Calculated properties

With r²SCAN shifted to the HSE06 gap, we obtain for ErMoO4Br (P-1) a refractive index for 589 nm light polarised at an angle of 14° to the b-axis of 2.01, an index of refraction at 19° to the a-axis for a wavelength of 589 nm of 2.10 and a n(589 nm, E ⊥ ab) of 2.14.
Calculations on Ag1 Pt12 Sn3 (#123) with r2SCAN yield a Pt-5d N(EF) per eV per Pt atom of 0.75, an Ag-4d N(EF) per eV per Ag atom of 0.18, a Sn-5s N(EF) per eV per Sn atom of 0.076 and a Sn-5p N(EF) per eV per Sn atom of 0.11.